DFT results

## trigonal Cd<sub>3</sub>Zn<sub>3</sub>S<sub>5</sub>Se [P3m1, No. 156], +2% strain applied along the [11-20] axis
DFT-PBEsol results
a: 3.970 Å
unit cell dimension c: 19.60 Å
theoretical density: 4.728 g/cm³
mean nearest-neighbour distance: 2.382 Å
shortest Zn–neighbor distance in the first coordination shell: 2.307 Å
longest Zn–X distance (X = first-shell neighbor): 2.452 Å

## cubic zirconium monophosphide, at p = 5 GPa
DFT-r2SCAN results
a: 5.232 Å
theoretical density: 5.666 g/cm³
mean nearest-neighbour distance: 2.616 Å
shortest P–neighbor distance in the first coordination shell: 2.616 Å
longest P–X distance (X = first-shell neighbor): 2.616 Å
relative volume variation: -3.242 %
measured: ZrP (NaCl type, Fm-3m) at ambient pressure: a = 5.27 Å; ZrP (α, Fm-3m) at ambient pressure: density 5.43 g/cm³ (X-ray)